Relaxed structures from a DFT study of these cases:
- a 2-atom In cluster on Ir(111)
- a single In adatom on Ir(111)
- a 3-atom In cluster on Ir(111)
- a 4-atom In cluster on Ir(111)
- a 5-atom In cluster on Ir(111)
- a 6-atom In cluster on Ir(111)

They can include metastable forms and reference structures, such as a clean host or a free molecule. Learned potentials proposed many of the starting structures, and made any amorphous part.

A slab (In4Ir64), relaxed in r2SCAN+rVV10 with the first 32 atoms held:
68
Lattice="10.8442 0 0 5.4221 9.3913 0 0 0 25.1" pbc="T T F"
Ir 1.356 0.783 2
Ir 4.067 0.783 2
Ir 6.778 0.783 2
Ir 9.489 0.783 2
Ir 2.711 3.13 2
Ir 5.422 3.13 2
Ir 8.133 3.13 2
Ir 10.844 3.13 2
Ir 4.067 5.478 2
Ir 6.778 5.478 2
Ir 9.489 5.478 2
Ir 12.2 5.478 2
Ir 5.422 7.826 2
Ir 8.133 7.826 2
Ir 10.844 7.826 2
Ir 13.555 7.826 2
Ir 2.711 1.565 4.214
Ir 5.422 1.565 4.214
Ir 8.133 1.565 4.214
Ir 10.844 1.565 4.214
Ir 4.067 3.913 4.214
Ir 6.778 3.913 4.214
Ir 9.489 3.913 4.214
Ir 12.2 3.913 4.214
Ir 5.422 6.261 4.214
Ir 8.133 6.261 4.214
Ir 10.844 6.261 4.214
Ir 13.555 6.261 4.214
Ir 6.778 8.609 4.214
Ir 9.489 8.609 4.214
Ir 12.2 8.609 4.214
Ir 14.911 8.609 4.214
Ir 2.71 0.007 6.391
Ir 5.428 0.003 6.396
Ir 8.135 0.004 6.39
Ir 10.839 0.006 6.398
Ir 6.782 2.347 6.39
Ir 9.487 2.347 6.405
Ir 4.069 2.357 6.398
Ir 12.196 2.352 6.388
Ir 2.714 4.697 6.436
Ir 5.417 4.689 6.394
Ir 8.136 4.688 6.397
Ir 10.846 4.69 6.388
Ir 6.771 7.04 6.393
Ir 9.494 7.039 6.391
Ir 12.209 7.041 6.398
Ir 14.902 7.043 6.394
Ir 9.493 0.748 8.598
Ir 1.366 0.76 8.566
Ir 4.063 0.762 8.567
Ir 6.764 0.775 8.562
Ir 2.709 3.097 8.62
Ir 5.448 3.11 8.594
Ir 10.847 3.132 8.579
Ir 8.105 3.151 8.598
Ir 4.092 5.493 8.617
Ir 6.79 5.492 8.566
Ir 9.475 5.499 8.566
Ir 12.17 5.493 8.62
Ir 5.44 7.83 8.566
Ir 8.133 7.826 8.562
Ir 10.825 7.833 8.567
Ir 13.55 7.858 8.594
In 9.391 2.292 10.882
In 4.303 3.785 10.919
In 12.052 3.826 10.935
In 13.561 6.53 10.919

A slab (In4Ir64), relaxed in r2SCAN+rVV10 with the first 32 atoms held:
68
Lattice="10.8442 0 0 5.4221 9.3913 0 0 0 25.1" pbc="T T F"
Ir 1.356 0.783 2
Ir 4.067 0.783 2
Ir 6.778 0.783 2
Ir 9.489 0.783 2
Ir 2.711 3.13 2
Ir 5.422 3.13 2
Ir 8.133 3.13 2
Ir 10.844 3.13 2
Ir 4.067 5.478 2
Ir 6.778 5.478 2
Ir 9.489 5.478 2
Ir 12.2 5.478 2
Ir 5.422 7.826 2
Ir 8.133 7.826 2
Ir 10.844 7.826 2
Ir 13.555 7.826 2
Ir 2.711 1.565 4.214
Ir 5.422 1.565 4.214
Ir 8.133 1.565 4.214
Ir 10.844 1.565 4.214
Ir 4.067 3.913 4.214
Ir 6.778 3.913 4.214
Ir 9.489 3.913 4.214
Ir 12.2 3.913 4.214
Ir 5.422 6.261 4.214
Ir 8.133 6.261 4.214
Ir 10.844 6.261 4.214
Ir 13.555 6.261 4.214
Ir 6.778 8.609 4.214
Ir 9.489 8.609 4.214
Ir 12.2 8.609 4.214
Ir 14.911 8.609 4.214
Ir 1.356 2.348 6.386
Ir 4.072 2.346 6.39
Ir 6.778 2.335 6.399
Ir 9.482 2.346 6.391
Ir 5.417 4.693 6.398
Ir 8.138 4.692 6.397
Ir 10.843 4.702 6.39
Ir 13.556 4.702 6.39
Ir 6.778 7.049 6.397
Ir 9.5 7.05 6.399
Ir 14.899 7.05 6.399
Ir 12.2 7.051 6.41
Ir 8.138 9.387 6.391
Ir 10.85 9.387 6.41
Ir 13.548 9.388 6.411
Ir 16.262 9.387 6.39
Ir 1.355 0.786 8.558
Ir 4.025 0.807 8.59
Ir 6.776 0.811 8.629
Ir 9.531 0.806 8.589
Ir 2.707 3.128 8.558
Ir 5.421 3.147 8.568
Ir 8.134 3.147 8.568
Ir 10.847 3.128 8.558
Ir 12.199 5.43 8.589
Ir 4.081 5.469 8.568
Ir 6.778 5.478 8.565
Ir 9.475 5.468 8.567
Ir 5.438 7.819 8.568
Ir 8.118 7.819 8.568
Ir 10.82 7.811 8.628
Ir 13.58 7.813 8.629
In 5.114 0.155 10.908
In 8.419 0.184 10.906
In 12.215 6.699 10.908
In 12.198 8.607 13.276

A slab (In4Ir64), relaxed in r2SCAN+rVV10 with the first 32 atoms held:
68
Lattice="10.8442 0 0 5.4221 9.3913 0 0 0 25.1" pbc="T T F"
Ir 1.356 0.783 2
Ir 4.067 0.783 2
Ir 6.778 0.783 2
Ir 9.489 0.783 2
Ir 2.711 3.13 2
Ir 5.422 3.13 2
Ir 8.133 3.13 2
Ir 10.844 3.13 2
Ir 4.067 5.478 2
Ir 6.778 5.478 2
Ir 9.489 5.478 2
Ir 12.2 5.478 2
Ir 5.422 7.826 2
Ir 8.133 7.826 2
Ir 10.844 7.826 2
Ir 13.555 7.826 2
Ir 2.711 1.565 4.214
Ir 5.422 1.565 4.214
Ir 8.133 1.565 4.214
Ir 10.844 1.565 4.214
Ir 4.067 3.913 4.214
Ir 6.778 3.913 4.214
Ir 9.489 3.913 4.214
Ir 12.2 3.913 4.214
Ir 5.422 6.261 4.214
Ir 8.133 6.261 4.214
Ir 10.844 6.261 4.214
Ir 13.555 6.261 4.214
Ir 6.778 8.609 4.214
Ir 9.489 8.609 4.214
Ir 12.2 8.609 4.214
Ir 14.911 8.609 4.214
Ir 4.066 2.347 6.394
Ir 9.489 2.347 6.394
Ir 6.777 2.353 6.383
Ir 12.199 2.356 6.396
Ir 5.427 4.693 6.383
Ir 8.128 4.693 6.383
Ir 10.843 4.706 6.398
Ir 13.556 4.706 6.398
Ir 6.777 7.044 6.394
Ir 9.498 7.038 6.398
Ir 12.199 7.043 6.43
Ir 14.902 7.037 6.398
Ir 8.14 9.387 6.396
Ir 10.854 9.387 6.398
Ir 13.545 9.386 6.399
Ir 16.259 9.387 6.396
Ir 1.356 0.783 8.566
Ir 4.051 0.792 8.57
Ir 6.777 0.82 8.59
Ir 9.504 0.792 8.57
Ir 2.711 3.112 8.57
Ir 5.424 3.131 8.559
Ir 8.131 3.131 8.559
Ir 10.843 3.112 8.57
Ir 12.199 5.448 8.624
Ir 4.099 5.46 8.59
Ir 6.777 5.476 8.559
Ir 9.456 5.459 8.59
Ir 5.438 7.834 8.57
Ir 8.117 7.834 8.571
Ir 10.818 7.842 8.624
Ir 13.582 7.841 8.624
In 10.554 6.103 10.91
In 13.842 6.087 10.911
In 12.21 8.944 10.912
In 12.202 7.045 13.298

A slab (In4Ir64), relaxed in RPBE with the first 32 atoms held:
68
Lattice="10.9924 0 0 5.4962 9.5197 0 0 0 25.4431" pbc="T T F"
Ir 1.375 0.794 2.027
Ir 4.122 0.794 2.027
Ir 6.871 0.794 2.027
Ir 9.619 0.794 2.027
Ir 2.748 3.173 2.027
Ir 5.496 3.173 2.027
Ir 8.244 3.173 2.027
Ir 10.992 3.173 2.027
Ir 4.122 5.553 2.027
Ir 6.871 5.553 2.027
Ir 9.619 5.553 2.027
Ir 12.367 5.553 2.027
Ir 5.496 7.933 2.027
Ir 8.244 7.933 2.027
Ir 10.992 7.933 2.027
Ir 13.74 7.933 2.027
Ir 2.748 1.586 4.272
Ir 5.496 1.586 4.272
Ir 8.244 1.586 4.272
Ir 10.992 1.586 4.272
Ir 4.122 3.966 4.272
Ir 6.871 3.966 4.272
Ir 9.619 3.966 4.272
Ir 12.367 3.966 4.272
Ir 5.496 6.347 4.272
Ir 8.244 6.347 4.272
Ir 10.992 6.347 4.272
Ir 13.74 6.347 4.272
Ir 6.871 8.727 4.272
Ir 9.619 8.727 4.272
Ir 12.367 8.727 4.272
Ir 15.115 8.727 4.272
Ir 5.494 0.007 6.48
Ir 8.247 0.007 6.48
Ir 4.135 2.38 6.49
Ir 6.871 2.379 6.499
Ir 9.606 2.38 6.49
Ir 12.367 2.384 6.477
Ir 2.757 4.754 6.48
Ir 5.5 4.759 6.485
Ir 8.241 4.759 6.485
Ir 10.984 4.754 6.48
Ir 4.127 7.137 6.478
Ir 6.87 7.131 6.483
Ir 9.614 7.137 6.478
Ir 12.367 7.144 6.474
Ir 5.494 9.518 6.475
Ir 8.247 9.518 6.475
Ir 1.374 0.793 8.673
Ir 4.099 0.773 8.712
Ir 6.87 0.783 8.729
Ir 9.642 0.774 8.712
Ir 2.722 3.173 8.682
Ir 5.484 3.171 8.721
Ir 8.257 3.17 8.72
Ir 11.019 3.173 8.682
Ir 4.091 5.576 8.71
Ir 6.871 5.58 8.732
Ir 9.65 5.576 8.71
Ir 12.367 5.56 8.674
Ir 5.498 7.945 8.675
Ir 8.243 7.945 8.676
Ir 11 7.921 8.674
Ir 13.733 7.921 8.674
In 5.269 1.517 11.125
In 8.473 1.517 11.125
In 5.266 4.873 11.124
In 8.472 4.872 11.123

A slab (In4Ir64), relaxed in PBEsol with the first 32 atoms held:
68
Lattice="10.834 0 0 5.417 9.3825 0 0 0 25.0764" pbc="T T F"
Ir 1.355 0.782 1.998
Ir 4.063 0.782 1.998
Ir 6.772 0.782 1.998
Ir 9.48 0.782 1.998
Ir 2.708 3.127 1.998
Ir 5.417 3.127 1.998
Ir 8.125 3.127 1.998
Ir 10.834 3.127 1.998
Ir 4.063 5.473 1.998
Ir 6.772 5.473 1.998
Ir 9.48 5.473 1.998
Ir 12.188 5.473 1.998
Ir 5.417 7.819 1.998
Ir 8.125 7.819 1.998
Ir 10.834 7.819 1.998
Ir 13.542 7.819 1.998
Ir 2.708 1.564 4.21
Ir 5.417 1.564 4.21
Ir 8.125 1.564 4.21
Ir 10.834 1.564 4.21
Ir 4.063 3.909 4.21
Ir 6.772 3.909 4.21
Ir 9.48 3.909 4.21
Ir 12.189 3.909 4.21
Ir 5.417 6.255 4.21
Ir 8.125 6.255 4.21
Ir 10.834 6.255 4.21
Ir 13.542 6.255 4.21
Ir 6.772 8.601 4.21
Ir 9.48 8.601 4.21
Ir 12.188 8.601 4.21
Ir 14.897 8.601 4.21
Ir 5.413 0.005 6.392
Ir 8.13 0.005 6.392
Ir 4.071 2.344 6.398
Ir 6.771 2.343 6.406
Ir 9.472 2.344 6.398
Ir 12.188 2.35 6.389
Ir 2.716 4.686 6.394
Ir 5.419 4.693 6.394
Ir 8.124 4.693 6.394
Ir 10.826 4.686 6.394
Ir 4.066 7.035 6.391
Ir 6.771 7.032 6.392
Ir 9.476 7.035 6.391
Ir 12.188 7.04 6.388
Ir 5.415 9.381 6.388
Ir 8.127 9.381 6.388
Ir 1.354 0.781 8.554
Ir 4.037 0.761 8.594
Ir 6.771 0.766 8.598
Ir 9.505 0.761 8.594
Ir 2.684 3.127 8.563
Ir 5.404 3.124 8.578
Ir 8.139 3.124 8.578
Ir 10.859 3.127 8.563
Ir 4.031 5.496 8.592
Ir 6.771 5.504 8.602
Ir 9.512 5.496 8.593
Ir 12.188 5.479 8.556
Ir 5.419 7.83 8.556
Ir 8.124 7.83 8.556
Ir 10.84 7.806 8.556
Ir 13.536 7.806 8.556
In 5.239 1.538 10.906
In 8.304 1.539 10.906
In 5.234 4.745 10.905
In 8.304 4.745 10.904

A slab (In4Ir64), relaxed in RPBE with the first 32 atoms held:
68
Lattice="10.9924 0 0 5.4962 9.5197 0 0 0 25.4431" pbc="T T F"
Ir 1.375 0.794 2.027
Ir 4.122 0.794 2.027
Ir 6.871 0.794 2.027
Ir 9.619 0.794 2.027
Ir 2.748 3.173 2.027
Ir 5.496 3.173 2.027
Ir 8.244 3.173 2.027
Ir 10.992 3.173 2.027
Ir 4.122 5.553 2.027
Ir 6.871 5.553 2.027
Ir 9.619 5.553 2.027
Ir 12.367 5.553 2.027
Ir 5.496 7.933 2.027
Ir 8.244 7.933 2.027
Ir 10.992 7.933 2.027
Ir 13.74 7.933 2.027
Ir 2.748 1.586 4.272
Ir 5.496 1.586 4.272
Ir 8.244 1.586 4.272
Ir 10.992 1.586 4.272
Ir 4.122 3.966 4.272
Ir 6.871 3.966 4.272
Ir 9.619 3.966 4.272
Ir 12.367 3.966 4.272
Ir 5.496 6.347 4.272
Ir 8.244 6.347 4.272
Ir 10.992 6.347 4.272
Ir 13.74 6.347 4.272
Ir 6.871 8.727 4.272
Ir 9.619 8.727 4.272
Ir 12.367 8.727 4.272
Ir 15.115 8.727 4.272
Ir 1.374 2.38 6.47
Ir 4.127 2.377 6.477
Ir 6.87 2.367 6.483
Ir 9.613 2.377 6.477
Ir 5.491 4.757 6.479
Ir 8.25 4.757 6.479
Ir 10.993 4.766 6.477
Ir 13.741 4.766 6.477
Ir 6.87 7.146 6.479
Ir 9.63 7.147 6.483
Ir 12.367 7.147 6.496
Ir 15.103 7.146 6.483
Ir 8.25 9.517 6.477
Ir 10.999 9.516 6.496
Ir 13.734 9.516 6.496
Ir 16.484 9.517 6.477
Ir 1.374 0.798 8.671
Ir 4.087 0.814 8.713
Ir 6.87 0.819 8.74
Ir 9.654 0.814 8.713
Ir 2.744 3.171 8.67
Ir 5.496 3.19 8.679
Ir 8.245 3.19 8.679
Ir 10.997 3.171 8.67
Ir 4.137 5.545 8.679
Ir 9.604 5.545 8.679
Ir 12.366 5.513 8.713
Ir 6.871 5.553 8.676
Ir 5.511 7.925 8.679
Ir 8.23 7.925 8.679
Ir 10.971 7.92 8.74
Ir 13.763 7.92 8.74
In 5.179 0.172 11.111
In 8.553 0.188 11.11
In 12.379 6.779 11.111
In 12.371 8.729 13.649

A slab (In4Ir64), relaxed in PBEsol with the first 32 atoms held:
68
Lattice="10.834 0 0 5.417 9.3825 0 0 0 25.0764" pbc="T T F"
Ir 1.355 0.782 1.998
Ir 4.063 0.782 1.998
Ir 6.772 0.782 1.998
Ir 9.48 0.782 1.998
Ir 2.708 3.127 1.998
Ir 5.417 3.127 1.998
Ir 8.125 3.127 1.998
Ir 10.834 3.127 1.998
Ir 4.063 5.473 1.998
Ir 6.772 5.473 1.998
Ir 9.48 5.473 1.998
Ir 12.188 5.473 1.998
Ir 5.417 7.819 1.998
Ir 8.125 7.819 1.998
Ir 10.834 7.819 1.998
Ir 13.542 7.819 1.998
Ir 2.708 1.564 4.21
Ir 5.417 1.564 4.21
Ir 8.125 1.564 4.21
Ir 10.834 1.564 4.21
Ir 4.063 3.909 4.21
Ir 6.772 3.909 4.21
Ir 9.48 3.909 4.21
Ir 12.189 3.909 4.21
Ir 5.417 6.255 4.21
Ir 8.125 6.255 4.21
Ir 10.834 6.255 4.21
Ir 13.542 6.255 4.21
Ir 6.772 8.601 4.21
Ir 9.48 8.601 4.21
Ir 12.188 8.601 4.21
Ir 14.897 8.601 4.21
Ir 1.354 2.346 6.382
Ir 4.068 2.344 6.387
Ir 6.771 2.335 6.395
Ir 9.474 2.344 6.387
Ir 5.413 4.689 6.391
Ir 8.13 4.689 6.391
Ir 10.833 4.697 6.387
Ir 13.544 4.697 6.387
Ir 6.771 7.042 6.391
Ir 9.489 7.042 6.395
Ir 12.188 7.043 6.405
Ir 14.887 7.042 6.395
Ir 8.13 9.379 6.387
Ir 10.839 9.379 6.405
Ir 13.537 9.38 6.405
Ir 16.247 9.379 6.387
Ir 1.354 0.786 8.55
Ir 2.705 3.125 8.55
Ir 10.838 3.125 8.55
Ir 4.022 0.806 8.58
Ir 6.77 0.81 8.612
Ir 9.521 0.805 8.58
Ir 5.416 3.145 8.559
Ir 8.126 3.145 8.559
Ir 12.188 5.426 8.58
Ir 4.077 5.464 8.559
Ir 6.771 5.473 8.555
Ir 9.465 5.463 8.559
Ir 5.433 7.811 8.559
Ir 8.11 7.811 8.559
Ir 10.81 7.804 8.612
Ir 13.567 7.805 8.612
In 5.121 0.154 10.898
In 8.406 0.177 10.897
In 12.201 6.703 10.898
In 12.187 8.6 13.266

A slab (In5Ir64), relaxed in r2SCAN+rVV10 with the first 32 atoms held:
69
Lattice="10.8442 0 0 5.4221 9.3913 0 0 0 25.1" pbc="T T F"
Ir 1.356 0.783 2
Ir 4.067 0.783 2
Ir 6.778 0.783 2
Ir 9.489 0.783 2
Ir 2.711 3.13 2
Ir 5.422 3.13 2
Ir 8.133 3.13 2
Ir 10.844 3.13 2
Ir 4.067 5.478 2
Ir 6.778 5.478 2
Ir 9.489 5.478 2
Ir 12.2 5.478 2
Ir 5.422 7.826 2
Ir 8.133 7.826 2
Ir 10.844 7.826 2
Ir 13.555 7.826 2
Ir 2.711 1.565 4.214
Ir 5.422 1.565 4.214
Ir 8.133 1.565 4.214
Ir 10.844 1.565 4.214
Ir 4.067 3.913 4.214
Ir 6.778 3.913 4.214
Ir 9.489 3.913 4.214
Ir 12.2 3.913 4.214
Ir 5.422 6.261 4.214
Ir 8.133 6.261 4.214
Ir 10.844 6.261 4.214
Ir 13.555 6.261 4.214
Ir 6.778 8.609 4.214
Ir 9.489 8.609 4.214
Ir 12.2 8.609 4.214
Ir 14.911 8.609 4.214
Ir 2.704 0 6.387
Ir 5.426 0.007 6.402
Ir 1.359 2.346 6.396
Ir 4.069 2.347 6.411
Ir 6.768 2.345 6.403
Ir 9.49 2.344 6.398
Ir 2.712 4.697 6.399
Ir 5.417 4.699 6.396
Ir 8.124 4.688 6.397
Ir 10.851 4.688 6.397
Ir 4.066 7.041 6.398
Ir 6.767 7.046 6.401
Ir 9.486 7.046 6.39
Ir 12.206 7.044 6.396
Ir 5.419 9.386 6.408
Ir 13.558 9.387 6.393
Ir 1.366 0.781 8.585
Ir 4.063 0.766 8.615
Ir 6.797 0.763 8.609
Ir 9.462 0.8 8.603
Ir 2.694 3.128 8.595
Ir 5.438 3.133 8.592
Ir 8.157 3.132 8.569
Ir 10.822 3.141 8.568
Ir 4.06 5.497 8.616
Ir 6.813 5.495 8.599
Ir 9.487 5.484 8.563
Ir 12.165 5.501 8.604
Ir 5.423 7.802 8.601
Ir 8.152 7.811 8.562
Ir 10.836 7.813 8.565
Ir 13.544 7.831 8.566
In 5.599 1.547 10.907
In 2.573 1.584 10.938
In 5.601 4.814 10.917
In 13.367 4.764 10.916
In 16.223 9.34 10.89

A slab (In5Ir64), relaxed in r2SCAN+rVV10 with the first 32 atoms held:
69
Lattice="10.8442 0 0 5.4221 9.3913 0 0 0 25.1" pbc="T T F"
Ir 1.356 0.783 2
Ir 4.067 0.783 2
Ir 6.778 0.783 2
Ir 9.489 0.783 2
Ir 2.711 3.13 2
Ir 5.422 3.13 2
Ir 8.133 3.13 2
Ir 10.844 3.13 2
Ir 4.067 5.478 2
Ir 6.778 5.478 2
Ir 9.489 5.478 2
Ir 12.2 5.478 2
Ir 5.422 7.826 2
Ir 8.133 7.826 2
Ir 10.844 7.826 2
Ir 13.555 7.826 2
Ir 2.711 1.565 4.214
Ir 5.422 1.565 4.214
Ir 8.133 1.565 4.214
Ir 10.844 1.565 4.214
Ir 4.067 3.913 4.214
Ir 6.778 3.913 4.214
Ir 9.489 3.913 4.214
Ir 12.2 3.913 4.214
Ir 5.422 6.261 4.214
Ir 8.133 6.261 4.214
Ir 10.844 6.261 4.214
Ir 13.555 6.261 4.214
Ir 6.778 8.609 4.214
Ir 9.489 8.609 4.214
Ir 12.2 8.609 4.214
Ir 14.911 8.609 4.214
Ir 2.715 0.002 6.404
Ir 8.133 -0.001 6.409
Ir 1.349 2.337 6.398
Ir 4.074 2.346 6.386
Ir 6.779 2.347 6.399
Ir 9.485 2.35 6.397
Ir 2.713 4.7 6.391
Ir 5.427 4.694 6.396
Ir 8.134 4.692 6.396
Ir 10.837 4.697 6.394
Ir 6.776 7.044 6.385
Ir 12.198 7.047 6.383
Ir 9.486 7.051 6.404
Ir 14.912 7.053 6.402
Ir 10.843 9.39 6.418
Ir 16.262 9.39 6.404
Ir 1.367 0.795 8.575
Ir 4.051 0.809 8.599
Ir 6.774 0.784 8.596
Ir 9.502 0.778 8.592
Ir 2.708 3.139 8.561
Ir 5.388 3.157 8.6
Ir 8.132 3.157 8.618
Ir 10.879 3.155 8.6
Ir 4.06 5.465 8.565
Ir 6.777 5.482 8.562
Ir 9.491 5.475 8.571
Ir 12.206 5.466 8.56
Ir 5.442 7.8 8.599
Ir 8.114 7.796 8.588
Ir 10.843 7.799 8.614
Ir 13.557 7.805 8.612
In 6.561 2.401 10.914
In 9.662 2.419 10.908
In 9.195 8.632 10.908
In 12.186 8.578 10.937
In 15.182 8.582 10.921

A slab (In5Ir64), relaxed in r2SCAN+rVV10 with the first 32 atoms held:
69
Lattice="10.8442 0 0 5.4221 9.3913 0 0 0 25.1" pbc="T T F"
Ir 1.356 0.783 2
Ir 4.067 0.783 2
Ir 6.778 0.783 2
Ir 9.489 0.783 2
Ir 2.711 3.13 2
Ir 5.422 3.13 2
Ir 8.133 3.13 2
Ir 10.844 3.13 2
Ir 4.067 5.478 2
Ir 6.778 5.478 2
Ir 9.489 5.478 2
Ir 12.2 5.478 2
Ir 5.422 7.826 2
Ir 8.133 7.826 2
Ir 10.844 7.826 2
Ir 13.555 7.826 2
Ir 2.711 1.565 4.214
Ir 5.422 1.565 4.214
Ir 8.133 1.565 4.214
Ir 10.844 1.565 4.214
Ir 4.067 3.913 4.214
Ir 6.778 3.913 4.214
Ir 9.489 3.913 4.214
Ir 12.2 3.913 4.214
Ir 5.422 6.261 4.214
Ir 8.133 6.261 4.214
Ir 10.844 6.261 4.214
Ir 13.555 6.261 4.214
Ir 6.778 8.609 4.214
Ir 9.489 8.609 4.214
Ir 12.2 8.609 4.214
Ir 14.911 8.609 4.214
Ir 0.004 0.007 6.398
Ir 8.129 0.007 6.398
Ir 6.792 2.347 6.409
Ir 9.489 2.345 6.409
Ir 12.186 2.347 6.409
Ir 4.067 2.354 6.395
Ir 5.431 4.689 6.398
Ir 8.138 4.695 6.404
Ir 10.84 4.695 6.404
Ir 13.547 4.689 6.398
Ir 6.782 7.042 6.393
Ir 9.489 7.038 6.394
Ir 12.195 7.042 6.393
Ir 14.91 7.048 6.392
Ir 8.135 9.388 6.389
Ir 10.842 9.387 6.389
Ir 1.384 0.759 8.602
Ir 4.067 0.781 8.562
Ir 6.749 0.759 8.602
Ir 9.489 0.768 8.616
Ir 2.739 3.13 8.573
Ir 5.394 3.13 8.573
Ir 8.125 3.131 8.599
Ir 10.853 3.131 8.599
Ir 4.066 5.486 8.564
Ir 6.742 5.507 8.601
Ir 9.488 5.503 8.625
Ir 12.236 5.506 8.6
Ir 5.413 7.815 8.564
Ir 8.136 7.838 8.563
Ir 10.841 7.838 8.562
Ir 13.564 7.815 8.564
In 7.905 1.486 10.893
In 11.074 1.492 10.892
In 7.901 4.801 10.893
In 11.07 4.807 10.892
In 9.488 3.151 13.071

A slab (In5Ir64), relaxed in RPBE with the first 32 atoms held:
69
Lattice="10.9924 0 0 5.4962 9.5197 0 0 0 25.4431" pbc="T T F"
Ir 1.375 0.794 2.027
Ir 4.122 0.794 2.027
Ir 6.871 0.794 2.027
Ir 9.619 0.794 2.027
Ir 2.748 3.173 2.027
Ir 5.496 3.173 2.027
Ir 8.244 3.173 2.027
Ir 10.992 3.173 2.027
Ir 4.122 5.553 2.027
Ir 6.871 5.553 2.027
Ir 9.619 5.553 2.027
Ir 12.367 5.553 2.027
Ir 5.496 7.933 2.027
Ir 8.244 7.933 2.027
Ir 10.992 7.933 2.027
Ir 13.74 7.933 2.027
Ir 2.748 1.586 4.272
Ir 5.496 1.586 4.272
Ir 8.244 1.586 4.272
Ir 10.992 1.586 4.272
Ir 4.122 3.966 4.272
Ir 6.871 3.966 4.272
Ir 9.619 3.966 4.272
Ir 12.367 3.966 4.272
Ir 5.496 6.347 4.272
Ir 8.244 6.347 4.272
Ir 10.992 6.347 4.272
Ir 13.74 6.347 4.272
Ir 6.871 8.727 4.272
Ir 9.619 8.727 4.272
Ir 12.367 8.727 4.272
Ir 15.115 8.727 4.272
Ir 2.743 0.003 6.48
Ir 5.501 0.007 6.481
Ir 1.381 2.377 6.489
Ir 4.123 2.38 6.494
Ir 6.859 2.379 6.488
Ir 9.623 2.379 6.48
Ir 2.751 4.76 6.483
Ir 5.494 4.76 6.484
Ir 8.237 4.753 6.479
Ir 11.001 4.752 6.48
Ir 4.125 7.136 6.486
Ir 6.862 7.144 6.483
Ir 9.617 7.144 6.473
Ir 12.374 7.14 6.477
Ir 5.496 9.516 6.489
Ir 13.746 9.517 6.478
Ir 1.377 0.787 8.719
Ir 4.126 0.782 8.728
Ir 6.885 0.772 8.712
Ir 9.592 0.812 8.707
Ir 2.732 3.175 8.715
Ir 5.508 3.172 8.719
Ir 8.266 3.177 8.681
Ir 10.968 3.184 8.682
Ir 4.116 5.571 8.73
Ir 6.904 5.571 8.708
Ir 9.617 5.559 8.676
Ir 12.333 5.575 8.712
Ir 5.496 7.915 8.714
Ir 8.261 7.916 8.675
Ir 10.982 7.92 8.675
Ir 13.727 7.937 8.677
In 5.795 1.532 11.124
In 2.633 1.584 11.122
In 5.717 4.918 11.116
In 13.508 4.883 11.119
In 16.316 9.456 11.109

A slab (In5Ir64), relaxed in PBEsol with the first 32 atoms held:
69
Lattice="10.834 0 0 5.417 9.3825 0 0 0 25.0764" pbc="T T F"
Ir 1.355 0.782 1.998
Ir 4.063 0.782 1.998
Ir 6.772 0.782 1.998
Ir 9.48 0.782 1.998
Ir 2.708 3.127 1.998
Ir 5.417 3.127 1.998
Ir 8.125 3.127 1.998
Ir 10.834 3.127 1.998
Ir 4.063 5.473 1.998
Ir 6.772 5.473 1.998
Ir 9.48 5.473 1.998
Ir 12.188 5.473 1.998
Ir 5.417 7.819 1.998
Ir 8.125 7.819 1.998
Ir 10.834 7.819 1.998
Ir 13.542 7.819 1.998
Ir 2.708 1.564 4.21
Ir 5.417 1.564 4.21
Ir 8.125 1.564 4.21
Ir 10.834 1.564 4.21
Ir 4.063 3.909 4.21
Ir 6.772 3.909 4.21
Ir 9.48 3.909 4.21
Ir 12.189 3.909 4.21
Ir 5.417 6.255 4.21
Ir 8.125 6.255 4.21
Ir 10.834 6.255 4.21
Ir 13.542 6.255 4.21
Ir 6.772 8.601 4.21
Ir 9.48 8.601 4.21
Ir 12.188 8.601 4.21
Ir 14.897 8.601 4.21
Ir 2.704 0 6.387
Ir 5.422 0.006 6.395
Ir 1.356 2.345 6.393
Ir 4.065 2.345 6.403
Ir 6.764 2.344 6.398
Ir 9.483 2.344 6.395
Ir 2.71 4.693 6.394
Ir 5.415 4.695 6.393
Ir 8.119 4.686 6.392
Ir 10.841 4.686 6.393
Ir 4.064 7.036 6.396
Ir 6.763 7.04 6.397
Ir 9.48 7.04 6.386
Ir 12.195 7.037 6.392
Ir 5.416 9.378 6.401
Ir 13.546 9.38 6.391
Ir 1.365 0.781 8.576
Ir 4.063 0.764 8.603
Ir 6.788 0.763 8.596
Ir 9.454 0.799 8.59
Ir 2.693 3.124 8.58
Ir 5.43 3.128 8.577
Ir 8.147 3.131 8.562
Ir 10.811 3.138 8.563
Ir 4.057 5.494 8.6
Ir 6.807 5.488 8.591
Ir 9.479 5.479 8.555
Ir 12.155 5.495 8.594
Ir 5.417 7.797 8.592
Ir 8.143 7.803 8.556
Ir 10.826 7.805 8.557
Ir 13.53 7.824 8.559
In 2.58 1.58 10.933
In 5.604 1.56 10.905
In 13.359 4.745 10.907
In 5.586 4.796 10.908
In 16.197 9.338 10.884
